SnAuCu (space group I4/mmm) by GGA-PBEsol -> density of states within about 0.2 eV of the Fermi level 0.295 states/eV per atom
ZnPt5P (space group P4/mmm) by OFR2 -> density of states within about 0.2 eV of the Fermi level 0.440 states/eV per atom
IrCuAl2 (space group Cmme), at 6 GPa by GGA-PBEsol -> density of states within about 0.2 eV of the Fermi level 0.079 states/eV per atom
silicon ditelluride (space group I4/mcm), pressure: 3 GPa by BEEF-vdW -> density of states within about 0.2 eV of the Fermi level 0.410 states/eV per atom
Ru2N (space group I41/amd) by HISS -> density of states within about 0.2 eV of the Fermi level 0.669 states/eV per atom
Ga4CoIrSc2 (space group Amm2) by BLYP -> density of states within about 0.2 eV of the Fermi level 0.705 states/eV per atom
Ti3Ga (space group I4/mmm), +3% biaxial strain in the (001) plane by WC+SOC -> density of states within about 0.2 eV of the Fermi level 1.053 states/eV per atom, mean Fermi velocity 2.250 10⁵ m/s
PtRhV4 (space group F-43m), (001) biaxial strain, ε = +1.2% by r²SCAN -> density of states within about 0.2 eV of the Fermi level 0.836 states/eV per atom, energy relative to the unstrained cell 3.164 meV/atom, mean in-plane stress, positive in tension 3.242 GPa
USbSe (space group P4/nmm) by r²SCAN -> density of states within about 0.2 eV of the Fermi level 0.659 states/eV per atom, spin polarisation near the Fermi level 74.89 %, shear modulus (Hill average) 44.49 GPa, Young's modulus (Hill average) 110.1 GPa, elastic constant C11 125.3 GPa, elastic constant C12 70.58 GPa
Pt2TiS2Se4 (space group P3m1), pressure: 0.5 GPa by LDA -> density of states within about 0.2 eV of the Fermi level 0.301 states/eV per atom
Pt4S (space group P-421c), pressure: 10 GPa by HSE -> density of states within about 0.2 eV of the Fermi level 0.248 states/eV per atom
Ru2IrCo3Ni2 (space group Pmmm), +0.75% biaxial strain in the (001) plane by GGA-PBEsol -> density of states within about 0.2 eV of the Fermi level 1.226 states/eV per atom, spin polarisation near the Fermi level -10.87 %, largest spin moment on one atom 1.577 μB, energy relative to the unstrained cell 1.458 meV/atom, mean in-plane stress, positive in tension 2.818 GPa
Sc3MgO (space group Cmcm) by GGA-PBEsol -> density of states within about 0.2 eV of the Fermi level 0.801 states/eV per atom
Rh4CuAl3 (space group Pmmm), at 4.5 GPa by r²SCAN -> density of states within about 0.2 eV of the Fermi level 0.398 states/eV per atom
SnSi4C3Ge2 (space group Imm2) by r²SCAN -> density of states within about 0.2 eV of the Fermi level 0.144 states/eV per atom
ordered Ge1.5Si0.5C3 (space group R3m) by GFN1-xTB (tight binding) -> density of states within about 0.2 eV of the Fermi level 0.157 states/eV per atom